| Formula | Symmetry | Theory | Formation energy per atom [eV per atom] |
|---|---|---|---|
| orthorhombic AlGa4In2N7 | Imm2 | r2SCAN+rVV10 | -0.64 |
| tetragonal CN3TiW3 | P4mm | DFT-PBEsol | -0.50 |